DFT results

Task: estimate the ωB97X-D3(BJ) result for the transition state of the gas-phase reaction Mo(N(CH3)2)4 + cyclo[NHSiH2NHSiH2] → Mo(NHSiH2NHSiH2N(CH3)2)(N(CH3)2)3 (singlet path, step 1 of 2; second reactant: a molecular model of a silazane ring of two Si; surface modeled: silicon nitride).
Answer: Mo-N internuclear distance for the bond broken in going from reactants to products 2.05 Å, MBO(Mo–N) for the bond broken during the reaction 0.62, Si-N internuclear distance for the bond broken in going from reactants to products 1.75 Å, MBO(Si–N) for the bond broken during the reaction 0.98, r(Mo–N) for the bond made in the reaction 3.39 Å and Mo-N MBO (bond formed on reaction) 0.05